TiSi2 (Fddd), randomly placed Zn atoms on Si sites, 6.2 per 100 lattice sites, or 9% of the Si sites
functional: DFT (PBEsol)
minimum Zn–Zn nearest-neighbor distance: 2.60 Å
d_min(Zn–Ti): 2.57 Å
d_min(Zn–Si): 2.51 Å
minimum Ti–Ti nearest-neighbor distance: 3.02 Å
d_min(Ti–Si): 2.49 Å
minimum Si–Si nearest-neighbor distance: 2.48 Å